Calculated properties

Within PBEsol, ZrNb5 (C2/m) is found to have a calculated energy band gap of 0.00 eV.
Within HSE06, CaMgLaWO6 (Cm) is found to have a calculated energy band gap of 0.00 eV.
Within HSE06, I<sub>6</sub>Sr<sub>2</sub>Zn (No. 12) is found to have a calculated energy band gap of 3.05 eV.
Within HISS, CTaW (No. 8) is found to have a calculated energy band gap of 0.00 eV.